Relaxed structures from a DFT study of CH3 adsorbed on Si-terminated IrSi(011) (axes b < a < c) precovered with 4.4 PF3 per nm²

They can include metastable forms and reference structures, such as a clean host or a free molecule. Learned potentials proposed many of the starting structures, and made any amorphous part.

A slab (CF21H3Ir48P7Si48), relaxed in rev-vdW-DF2 with the first 48 atoms held:
128
Lattice="13.176 0 0 -5.5698 11.9409 0 0 0 22.5" pbc="T T F"
Si 6.923 2.416 6
Si -0.296 2.818 6
Si 2.237 5.401 6
Si 8.194 5.803 6
Si -2.449 8.386 6
Si 3.507 8.788 6
Si 6.04 11.371 6
Si -1.179 11.774 6
Ir 0.398 0.6 6.788
Ir 4.62 2.107 6.788
Ir 8.888 3.585 6.788
Ir -0.066 5.092 6.788
Ir 4.201 6.571 6.788
Ir 8.423 8.078 6.788
Ir -0.485 9.556 6.788
Ir 3.737 11.063 6.788
Ir 6.696 0.194 7.05
Ir 10.963 1.672 7.05
Ir 2.009 3.179 7.05
Ir 6.277 4.657 7.05
Ir -2.677 6.164 7.05
Ir 1.59 7.643 7.05
Ir 5.812 9.15 7.05
Ir -3.096 10.628 7.05
Si 2.703 0.961 7.837
Si 8.66 1.364 7.837
Si 11.193 3.947 7.837
Si 3.973 4.349 7.837
Si 6.506 6.932 7.837
Si -0.713 7.334 7.837
Si 1.82 9.917 7.837
Si 7.777 10.319 7.837
Si 12.434 0.724 8.916
Si 5.215 1.126 8.916
Si 7.747 3.709 8.916
Si 0.528 4.111 8.916
Si 3.061 6.694 8.916
Si 9.018 7.096 8.916
Si -1.625 9.68 8.916
Si 4.331 10.082 8.916
Ir 10.131 0.415 9.704
Ir 1.222 1.894 9.704
Ir 5.444 3.401 9.704
Ir 9.712 4.879 9.704
Ir 0.758 6.386 9.704
Ir 5.025 7.864 9.704
Ir -3.929 9.371 9.704
Ir 0.339 10.849 9.704
Ir 7.532 1.512 9.899
Ir 11.785 2.976 9.897
Ir 2.845 4.479 9.899
Ir 7.107 5.962 9.894
Ir -1.839 7.466 9.899
Ir 2.415 8.945 9.894
Ir 6.657 10.458 9.902
Ir -2.26 11.939 9.897
Si 4.786 5.636 10.744
Si 7.376 8.196 10.74
Si 2.612 11.24 10.664
Si 3.56 2.233 10.774
Si 9.466 2.675 10.776
Si -1.139 5.222 10.767
Si 0.063 8.677 10.766
Si -4.584 11.631 10.755
Si 0.041 2.15 11.842
Si 3.859 8.001 11.822
Si -3.214 8.407 11.84
Si 5.315 11.414 11.821
Si 6.136 2.417 11.876
Si 8.552 5.085 11.854
Si 1.464 5.415 11.852
Si -0.765 11.024 11.942
Ir 1.533 7.794 12.428
Ir 5.985 9.165 12.437
Ir 6.841 0.232 12.514
Ir 10.955 1.841 12.515
Ir 2.166 3.227 12.496
Ir 6.256 4.811 12.483
Ir -2.511 6.207 12.507
Ir -3.122 10.818 12.493
Ir 3.315 10.198 12.626
Ir -1.047 8.842 13.116
Ir 4.166 1.281 13.2
Ir 8.333 2.815 13.164
Ir -0.485 4.278 13.202
Ir 3.641 5.834 13.184
Ir 7.997 7.235 13.178
Ir 7.396 11.754 13.225
Si 9.095 0.525 13.284
Si 1.798 1.04 13.341
Si -0.272 6.615 13.346
Si 5.665 7.003 13.324
Si 8.218 9.563 13.31
Si 4.401 3.612 13.368
Si 10.345 4.016 13.367
Si 1.13 9.943 13.707
P -1.691 8.867 15.226
P 7.858 2.633 15.316
P -0.202 3.782 15.329
P 3.087 6.244 15.271
P 8.116 6.685 15.314
P 6.59 11.516 15.273
P 4.093 1.038 15.403
C 1.596 9.948 15.541
H 2.697 9.988 15.579
F -3.204 9.013 15.683
F 10.842 0.291 15.78
F 1.614 6.38 15.843
F 6.191 10.076 15.789
F 1.229 3.535 15.948
F 7.133 5.593 15.899
F 3.646 7.601 15.86
F 8 1.223 16.029
F -0.92 2.54 15.986
F 6.474 3.035 15.959
F 9.441 6.165 15.99
F 2.926 0.212 16.09
H 1.268 9.037 16.06
H 1.208 10.826 16.066
F 3.805 2.39 16.173
F -1.323 7.641 16.16
F -1.141 9.984 16.19
F 5.28 0.559 16.32
F 8.803 3.415 16.312
F -0.701 4.853 16.372
F 3.651 5.3 16.402
F 7.757 7.803 16.364
F 7.534 11.905 16.469

A slab (CF21H3Ir48P7Si48), relaxed in rev-vdW-DF2 with the first 48 atoms held:
128
Lattice="13.176 0 0 -5.5698 11.9409 0 0 0 22.5" pbc="T T F"
Si 6.923 2.416 6
Si -0.296 2.818 6
Si 2.237 5.401 6
Si 8.194 5.803 6
Si -2.449 8.386 6
Si 3.507 8.788 6
Si 6.04 11.371 6
Si -1.179 11.774 6
Ir 0.398 0.6 6.788
Ir 4.62 2.107 6.788
Ir 8.888 3.585 6.788
Ir -0.066 5.092 6.788
Ir 4.201 6.571 6.788
Ir 8.423 8.078 6.788
Ir -0.485 9.556 6.788
Ir 3.737 11.063 6.788
Ir 6.696 0.194 7.05
Ir 10.963 1.672 7.05
Ir 2.009 3.179 7.05
Ir 6.277 4.657 7.05
Ir -2.677 6.164 7.05
Ir 1.59 7.643 7.05
Ir 5.812 9.15 7.05
Ir -3.096 10.628 7.05
Si 2.703 0.961 7.837
Si 8.66 1.364 7.837
Si 11.193 3.947 7.837
Si 3.973 4.349 7.837
Si 6.506 6.932 7.837
Si -0.713 7.334 7.837
Si 1.82 9.917 7.837
Si 7.777 10.319 7.837
Si 12.434 0.724 8.916
Si 5.215 1.126 8.916
Si 7.747 3.709 8.916
Si 0.528 4.111 8.916
Si 3.061 6.694 8.916
Si 9.018 7.096 8.916
Si -1.625 9.68 8.916
Si 4.331 10.082 8.916
Ir 10.131 0.415 9.704
Ir 1.222 1.894 9.704
Ir 5.444 3.401 9.704
Ir 9.712 4.879 9.704
Ir 0.758 6.386 9.704
Ir 5.025 7.864 9.704
Ir -3.929 9.371 9.704
Ir 0.339 10.849 9.704
Ir 3.311 0 9.897
Ir 7.533 1.515 9.899
Ir 11.784 2.978 9.904
Ir 2.844 4.478 9.901
Ir 7.109 5.963 9.894
Ir -1.84 7.464 9.904
Ir 2.414 8.945 9.894
Ir 6.657 10.46 9.898
Si 4.785 5.634 10.744
Si 7.381 8.196 10.737
Si 2.611 11.243 10.662
Si -4.583 11.631 10.745
Si 3.559 2.236 10.78
Si 9.469 2.673 10.783
Si -1.144 5.225 10.774
Si 0.062 8.677 10.771
Si 0.038 2.159 11.836
Si 3.858 8.008 11.819
Si -3.208 8.402 11.845
Si 5.299 11.416 11.815
Si 6.127 2.424 11.878
Si 8.564 5.086 11.856
Si 1.473 5.423 11.855
Si -0.761 11.023 11.946
Ir 1.533 7.798 12.432
Ir 5.994 9.168 12.426
Ir 6.84 0.24 12.512
Ir 10.951 1.836 12.538
Ir 2.171 3.241 12.511
Ir 6.261 4.816 12.483
Ir -2.5 6.203 12.535
Ir -3.116 10.812 12.487
Ir 3.31 10.201 12.621
Ir -1.042 8.841 13.127
Ir 4.17 1.291 13.201
Ir 8.331 2.825 13.154
Ir -0.477 4.267 13.217
Ir 3.652 5.858 13.198
Ir 8.009 7.238 13.178
Ir 7.401 11.756 13.176
Si 9.089 0.526 13.301
Si 1.809 1.034 13.302
Si 5.68 7.007 13.293
Si 8.218 9.566 13.314
Si 4.397 3.629 13.385
Si 10.351 4.016 13.387
Si -0.26 6.609 13.365
Si 1.127 9.955 13.709
P -1.68 8.846 15.24
P 6.583 11.611 15.23
P 7.831 2.688 15.304
P -0.049 3.649 15.287
P 3.182 6.419 15.277
P 8.051 6.761 15.336
P 4.061 1.037 15.403
C 1.612 10.023 15.537
H 2.715 10.026 15.561
F 5.599 10.435 15.609
F 0.481 2.212 15.707
F -3.19 9.007 15.699
F 3.971 7.7 15.782
F 11.308 0.831 15.892
F 6.426 3.073 15.915
F 7.043 5.7 15.94
F 1.777 6.854 15.858
H 1.263 10.947 16.01
F 2.92 0.159 16.065
F 8.002 1.303 16.06
F 1.017 4.443 16.126
F 9.344 6.28 16.093
H 1.258 9.162 16.116
F 3.696 2.378 16.166
F -1.327 7.597 16.154
F -1.113 9.941 16.219
F 5.247 0.604 16.345
F 8.734 3.527 16.29
F -1.229 3.734 16.336
F 7.644 7.94 16.304
F 3.616 5.457 16.449
F 7.615 11.407 16.402

A slab (CF21H3Ir48P7Si48), relaxed in rev-vdW-DF2 with the first 48 atoms held:
128
Lattice="13.176 0 0 -5.5698 11.9409 0 0 0 22.5" pbc="T T F"
Si 6.923 2.416 6
Si -0.296 2.818 6
Si 2.237 5.401 6
Si 8.194 5.803 6
Si -2.449 8.386 6
Si 3.507 8.788 6
Si 6.04 11.371 6
Si -1.179 11.774 6
Ir 0.398 0.6 6.788
Ir 4.62 2.107 6.788
Ir 8.888 3.585 6.788
Ir -0.066 5.092 6.788
Ir 4.201 6.571 6.788
Ir 8.423 8.078 6.788
Ir -0.485 9.556 6.788
Ir 3.737 11.063 6.788
Ir 6.696 0.194 7.05
Ir 10.963 1.672 7.05
Ir 2.009 3.179 7.05
Ir 6.277 4.657 7.05
Ir -2.677 6.164 7.05
Ir 1.59 7.643 7.05
Ir 5.812 9.15 7.05
Ir -3.096 10.628 7.05
Si 2.703 0.961 7.837
Si 8.66 1.364 7.837
Si 11.193 3.947 7.837
Si 3.973 4.349 7.837
Si 6.506 6.932 7.837
Si -0.713 7.334 7.837
Si 1.82 9.917 7.837
Si 7.777 10.319 7.837
Si 12.434 0.724 8.916
Si 5.215 1.126 8.916
Si 7.747 3.709 8.916
Si 0.528 4.111 8.916
Si 3.061 6.694 8.916
Si 9.018 7.096 8.916
Si -1.625 9.68 8.916
Si 4.331 10.082 8.916
Ir 10.131 0.415 9.704
Ir 1.222 1.894 9.704
Ir 5.444 3.401 9.704
Ir 9.712 4.879 9.704
Ir 0.758 6.386 9.704
Ir 5.025 7.864 9.704
Ir -3.929 9.371 9.704
Ir 0.339 10.849 9.704
Ir 7.532 1.494 9.898
Ir 11.785 2.972 9.891
Ir 2.854 4.489 9.9
Ir 7.113 5.969 9.895
Ir -1.841 7.484 9.897
Ir 2.41 8.945 9.896
Ir 6.648 10.45 9.9
Ir -2.266 11.932 9.896
Si 3.579 2.224 10.744
Si -1.188 5.269 10.655
Si -4.586 11.605 10.745
Si 9.428 2.707 10.779
Si 4.787 5.662 10.751
Si 7.362 8.206 10.768
Si 0.092 8.646 10.779
Si 2.663 11.193 10.766
Si 0.049 2.031 11.816
Si 6.177 2.437 11.848
Si 1.507 5.449 11.822
Si 3.835 8.127 11.839
Si 8.604 5.038 11.944
Si -3.236 8.386 11.873
Si -0.822 11.063 11.856
Si 5.264 11.386 11.853
Ir 10.905 1.828 12.424
Ir 2.179 3.194 12.428
Ir 6.864 0.236 12.504
Ir 6.25 4.842 12.482
Ir -2.536 6.194 12.493
Ir 1.577 7.817 12.521
Ir 5.964 9.195 12.493
Ir -3.114 10.777 12.492
Ir -0.489 4.231 12.614
Ir 4.193 1.269 13.197
Ir 8.34 2.875 13.175
Ir 3.586 5.778 13.222
Ir 7.961 7.242 13.174
Ir -1.045 8.784 13.172
Ir 3.314 10.25 13.208
Ir 7.443 11.797 13.171
Si 1.857 1.032 13.297
Si 4.417 3.589 13.308
Si -0.288 6.499 13.289
Si 5.589 7.008 13.325
Si 9.104 0.646 13.352
Si 8.203 9.573 13.369
Si 0.966 9.992 13.378
Si 10.515 3.976 13.725
P 12.471 0.223 15.271
P 4.184 0.756 15.35
P 7.638 2.771 15.269
P 2.792 5.519 15.273
P -1.547 8.628 15.317
P 3.61 9.738 15.329
P 7.907 6.863 15.352
C 11.105 3.978 15.525
H -0.978 4.114 15.492
F 10.998 0.39 15.84
F 7.059 1.399 15.809
F 6.481 3.716 15.797
F 2.45 4.063 15.794
F 1.448 6.189 15.776
F -0.108 1.541 15.904
F -2.108 7.278 15.931
F 5.042 9.462 15.936
F 2.797 0.343 16.009
H 10.892 3.027 16.024
F 6.484 6.657 16.035
F 2.874 8.507 15.987
F -2.556 9.601 16.034
F -0.509 11.558 16.002
H 10.68 4.797 16.114
F 8.639 5.697 16.12
F 8.363 8.051 16.285
F -0.337 8.791 16.319
F 4.499 1.905 16.379
F 3.141 10.818 16.379
F 7.423 11.16 16.372
F 8.619 2.997 16.481
F 3.716 5.941 16.472

A slab (F21Ir48P7Si48), relaxed in rev-vdW-DF2 with the first 48 atoms held:
124
Lattice="13.176 0 0 -5.5698 11.9409 0 0 0 22.5" pbc="T T F"
Si 6.923 2.416 6
Si -0.296 2.818 6
Si 2.237 5.401 6
Si 8.194 5.803 6
Si -2.449 8.386 6
Si 3.507 8.788 6
Si 6.04 11.371 6
Si -1.179 11.774 6
Ir 0.398 0.6 6.788
Ir 4.62 2.107 6.788
Ir 8.888 3.585 6.788
Ir -0.066 5.092 6.788
Ir 4.201 6.571 6.788
Ir 8.423 8.078 6.788
Ir -0.485 9.556 6.788
Ir 3.737 11.063 6.788
Ir 6.696 0.194 7.05
Ir 10.963 1.672 7.05
Ir 2.009 3.179 7.05
Ir 6.277 4.657 7.05
Ir -2.677 6.164 7.05
Ir 1.59 7.643 7.05
Ir 5.812 9.15 7.05
Ir -3.096 10.628 7.05
Si 2.703 0.961 7.837
Si 8.66 1.364 7.837
Si 11.193 3.947 7.837
Si 3.973 4.349 7.837
Si 6.506 6.932 7.837
Si -0.713 7.334 7.837
Si 1.82 9.917 7.837
Si 7.777 10.319 7.837
Si 12.434 0.724 8.916
Si 5.215 1.126 8.916
Si 7.747 3.709 8.916
Si 0.528 4.111 8.916
Si 3.061 6.694 8.916
Si 9.018 7.096 8.916
Si -1.625 9.68 8.916
Si 4.331 10.082 8.916
Ir 10.131 0.415 9.704
Ir 1.222 1.894 9.704
Ir 5.444 3.401 9.704
Ir 9.712 4.879 9.704
Ir 0.758 6.386 9.704
Ir 5.025 7.864 9.704
Ir -3.929 9.371 9.704
Ir 0.339 10.849 9.704
Ir 3.307 0.002 9.903
Ir 7.533 1.509 9.912
Ir -1.389 2.981 9.901
Ir 2.849 4.479 9.905
Ir 7.107 5.964 9.903
Ir -1.84 7.466 9.899
Ir 2.418 8.958 9.896
Ir 6.658 10.46 9.905
Si 2.627 11.236 10.705
Si 3.559 2.245 10.788
Si 9.468 2.679 10.787
Si -1.142 5.226 10.765
Si 4.792 5.638 10.762
Si 7.376 8.203 10.755
Si 0.072 8.666 10.765
Si -4.587 11.634 10.766
Si 0.06 2.161 11.843
Si 1.5 5.432 11.841
Si 3.891 8.066 11.828
Si -3.195 8.431 11.849
Si 5.32 11.439 11.825
Si 6.14 2.476 11.883
Si 8.562 5.109 11.868
Si -0.803 11.104 11.872
Ir 10.972 1.873 12.535
Ir 2.181 3.248 12.528
Ir 6.263 4.854 12.537
Ir -2.494 6.226 12.517
Ir 1.574 7.826 12.469
Ir 6.006 9.201 12.468
Ir -3.111 10.838 12.508
Ir 6.84 0.285 12.575
Ir 3.326 10.259 12.74
Ir 4.185 1.316 13.207
Ir 8.34 2.857 13.183
Ir -0.46 4.293 13.21
Ir 3.653 5.888 13.211
Ir 8.021 7.263 13.197
Ir -1.038 8.847 13.156
Ir 7.41 11.775 13.225
Si 9.131 0.588 13.31
Si -0.258 6.617 13.315
Si 5.681 7.047 13.348
Si 8.245 9.587 13.342
Si 1.817 1.059 13.368
Si 4.4 3.656 13.428
Si 10.371 4.043 13.401
Si 1.031 10.01 13.375
P 3.036 6.54 15.226
P 7.885 2.718 15.343
P 0.04 3.789 15.291
P 8.13 6.787 15.349
P -1.504 8.767 15.32
P 6.587 11.545 15.273
P 4.246 0.888 15.374
F 3.491 7.995 15.641
F 5.897 10.188 15.692
F 1.508 3.968 15.847
F 1.561 6.643 15.804
F 11.038 0.551 15.864
F -0.188 2.353 15.905
F -2.916 9.119 15.933
F 6.487 3.082 15.98
F 7.109 5.763 15.992
F -2.355 11.824 16.031
F 5.537 0.391 16.123
F 8.098 1.335 16.087
F 9.435 6.259 16.051
F -1.276 7.414 16.109
F 3.913 2.116 16.312
F 8.796 3.567 16.314
F 7.82 7.981 16.333
F -0.621 9.664 16.272
F -0.706 4.604 16.416
F 3.677 5.779 16.452
F 7.612 11.63 16.465
